Computed values

compound & symmetry & case & theory & remark & density of electronic states g(E) within roughly 0.2 eV on either side of the Fermi level [states/eV per atom] \\
\hline
Zr$_{2}$AuAg & I4/mmm, #139 & (100) surface, film thickness 4.2 Å & mTASK & doubtful & 0.885 \\
BaHg2 & Imma & - & BEEF-vdW & - & 0.716 \\
Hf$_{5}$Pd$_{3}$ & P4/mmm, #123 & (110) surface, film thickness 11.4 Å & rev-vdW-DF2 & - & 0.944 \\
Ba$_{8}$AuIn$_{2}$ & C2/m, #12 & (001) surface, film thickness 22.7 Å & r2SCAN+D4+SOC & - & 1.000 \\